DFT results

revTPSS predicts that Ga6HfLa3Sc2 (space group Cmmm) (remark: doubtful: it includes the strain energy of another functional's geometry) has an energy of mixing from LaScGa2 and LaHfGa2 in the P4/mmm structure of -1.606 meV/atom.